Formula; Space group; System; Method; Remark; Result
Re2S3Se; P-6m2, #187; -; rev-vdW-DF2; doubtful; c-axis length 24.82 Å
NbTaN; P4/nmm, #129; +2% biaxial strain in the (110) plane; PBEsol; -; "a 3.131 Å; c-axis length 8.069 Å; crystal density 12.09 g/cm3; average nearest-neighbor distance 2.210 Å; minimum first-shell distance around Nb 2.238 Å; maximum distance from Nb to its first-shell neighbors 2.238 Å"
BaPbHf2O6; I-42m; -; PBEsol; -; computed smallest valence-to-conduction band gap at the same k-point 3.277 eV
GaInN2; P3m1, #156; -1.2% uniaxial strain along [0001]; PBEsol; -; "a 3.365 Å; c-axis length 5.435 Å; crystal density 6.624 g/cm3; average nearest-neighbor distance 1.988 Å; minimum first-shell distance around N 1.915 Å; maximum distance from N to its first-shell neighbors 2.160 Å"
InScN2; C2/m, #12; +4.5% biaxial strain in the (001) plane; PBEsol; -; "hole conductivity effective mass (directional harmonic mean) 0.537 m0; elastic strain energy 42.96 meV atom⁻¹; avg. in-plane stress (+ = tension) 11.52 GPa"
AlGa3In2P6; Cm, #8; at 9 GPa; LDA; -; volume per atom 18 Å³ per atom
Ti2ZrPb3O9; P4mm, #99; +1% biaxial strain in the (001) plane; PBEsol; -; volume per atom 13 Å³ per atom
Ta5Ge3; I4/mcm; +1% biaxial strain in the (001) plane, other dimensions held; PET-OMAD-S (machine-learned potential); -; "elastic strain energy 4.703 meV atom⁻¹; avg. in-plane stress (+ = tension) 4.521 GPa"
Ti2SiGe; P-6m2; -; optB88-vdW; -; lowest ω_opt(Γ) (< 0 if imaginary) 173.0 cm-1
Os2ZrMgC4; P4mm, #99; -1% biaxial strain in the (110) plane; PBE; -; "density of states within about 0.2 eV of the Fermi energy 0.499 states/eV per atom; elastic strain energy 2.079 meV atom⁻¹; avg. in-plane stress (+ = tension) -2.653 GPa"
alpha-CoSO4; -; at 4.5 GPa; PBE; without LO-TO splitting; highest-frequency Γ mode without LO–TO splitting 1159 cm-1
GeSi3C3Sn; C2, #5; +4.5% biaxial strain in the (001) plane; SCAN; -; computed E_gap 0.6 eV